First-principles data

3C-silicon carbide, point defect Pd_Si, q = +2, defect density 1×10²⁰ cm⁻³, RTA at 300 K, without phonon-carrier scattering / r2SCAN + T-matrix and Boltzmann transport (remark: this method missed its lab check on dopants that give free carriers; the defect's scattering is probably a little low; may not be converged in the phonon mesh) / phonon frequency at 50% thermal conductivity accumulation 2.2 THz / phonon MFP at 50% thermal conductivity accumulation 1500 nm